C22F14 (C2/m), at 2 GPa
functional: rVV10
lowest optical phonon at the zone centre (negative if imaginary): 26.47 cm⁻¹

Fe14CoPt (I4/mmm)
functional: EAM (force field)
lowest optical phonon at the zone centre (negative if imaginary): 107.3 cm⁻¹

GdNiGa4Ge2 (R-3m)
functional: MACE-MPA-0 (machine-learned potential)
lowest optical phonon at the zone centre (negative if imaginary): 46.18 cm⁻¹

Sb2B2PAs3 (Cm)
functional: PET-OMat-S (machine-learned potential)
lowest optical phonon at the zone centre (negative if imaginary): 57.95 cm⁻¹

AgCd5 (I4/mcm)
functional: GGA-PBEsol
lowest optical phonon at the zone centre (negative if imaginary): 24.85 cm⁻¹

CdZr3O (Cmcm)
functional: PET-MAD-S 1.6 (machine-learned potential)
lowest optical phonon at the zone centre (negative if imaginary): 75.00 cm⁻¹

FeW3 (Fm-3m)
functional: EAM (force field)
lowest optical phonon at the zone centre (negative if imaginary): 188.9 cm⁻¹

CrCo2Ni9 (P4/mmm)
functional: DFT-LDA
lowest optical phonon at the zone centre (negative if imaginary): 120.7 cm⁻¹